First-principles data

At the HSE level, Mg3VO4 (P2/c) (-2.4% biaxial strain in the (100) plane) shows a calculated E$_g$ of 3.6 eV.

According to r²SCAN, ordered K$_3$AgI$_{0.5}$Br$_{1.5}$ (C2) (remark: without LO-TO splitting) has a highest-frequency Γ mode without LO–TO splitting of 133 cm-1.

At the r²SCAN level, K (Im-3m) (+2% biaxial strain in the (001) plane) shows an in-plane ρ$_0$ × λ (⊥ c) of 23.05 10⁻¹⁶ Ω m², a ρλ figure of merit for c-axis transport of 23.02 10⁻¹⁶ Ω m², an E(ε) − E(0) of 0.701 meV per atom and an average in-plane stress (tensile positive) of 0.067 GPa.

According to HISS+SOC, Mg$_6$PtAg (I4/mmm) has a cell volume per atom of 19 Å³ per atom.

At the r2SCAN+rVV10 level, dicobalt silicide (Fm-3m) ((001) plane strained biaxially by +2%, remaining dimensions unchanged) shows a net spin moment of 0.4 Bohr magnetons per atom.

At the PET-MAD-S 1.6 (machine-learned potential) level, SrAgO$_2$ (C2/m) (+1.2% uniaxial deformation along [001]) shows a cell volume per atom of 16 Å³ per atom.

At the r²SCAN level, ordered InP$_{0.5}$As$_{0.5}$ (R3m) shows an a of 4.247 Å, a unit cell dimension c of 41.63 Å, a mass density of 5.140 g/cm3, an average nearest-neighbor distance ⟨d$_{NN}$⟩ of 2.586 Å, a smallest first-neighbour distance of indium of 2.560 Å and a largest In–ligand distance in the first coordination shell of 2.642 Å.

At the r²SCAN level, Cs3AgTe (P63/m) shows an a of 10.05 Å, a unit cell dimension c of 5.619 Å, a mass density of 4.282 g/cm3 and an average nearest-neighbor distance ⟨d$_{NN}$⟩ of 3.447 Å.